Calculated properties

| Crystal | Space group | System | Theory | Computed minimum vertical band gap [eV] |
|---|---|---|---|---|
| (100)-oriented Mg$_{3}$S$_{2}$Se surface | Immm, no. 71 | 9.3 Å thin film | DFT (r2SCAN) | 1.803 |
| (100)-oriented Na$_{3}$GaI$_{4}$ surface | I4/mmm, no. 139 | 6.4 Å thin film | hybrid DFT (HSE06) | 3.546 |
| CsRbH2Cl4 | I422 | (100) surface, 7.2 Å film | DFT (PBEsol) | 5.532 |
| Li$_{2}$RaSnSe$_{4}$ | I$\bar{4}$2m, no. 121 | - | TASK | 2.788 |
| (010)-oriented ordered GaP$_{0.75}$Sb$_{0.25}$ surface | Cm, no. 8 | 5.9 Å thin film | hybrid DFT (HSE06) | 1.039 |
| (010)-oriented MgCd$_{2}$Te$_{3}$ surface | Cc, no. 9 | 13.7 Å thin film | hybrid DFT (HSE06) | 2.401 |
| (010)-oriented cation-ordered orthorhombic zinc titanium nitride surface | - | 9.7 Å thin film | hybrid DFT (HSE06) | 3.364 |
| Ge$_{3}$S$_{2}$I$_{2}$ | C2/m, no. 12 | - | rVV10 | 1.085 |
| (010)-oriented ZnSnAsSb surface | Cc, no. 9 | 8.6 Å thin film | DFT (r2SCAN) | 0.958 |
| (100)-oriented ordered Sn$_{0.5}$Ge$_{0.25}$Si$_{0.25}$ surface | Ama2, no. 40 | 8.5 Å thick hydrogen-passivated film | DFT (r2SCAN) | 1.298 |
| Cd$_{3}$S$_{2}$Te | P3m1, no. 156 | - | hybrid DFT (HSE06) | 0.751 |
| ordered GaSe$_{0.5}$S$_{0.5}$ | P2/m, no. 10 | sheet, 1 ML | GW (G0W0 from PBEsol) | 3.847 |